DFT results

Calculations on Be₃N₄W [Pmn2₁] (temperature: 300) with DFT-r2SCAN yield a κL along c at 300 K (r2SCAN-BTE) of 31.25 W/m-K.